First-principles data

crystal  symmetry  system  method  remark  result
Mg5RhAg  P4/mmm  neutral native Ag interstitial, 28-atom cell, from the pure elements  optB88-vdW  doubtful: it includes the strain energy of another functional's geometry  formation enthalpy -0.58 eV
Rh6B2Sn3Bi2  P-62m  Ag on the Rh site, 1 in 12  DFT (LDA)  -  DOS within ~0.4 eV of EF 0.458 states/eV per atom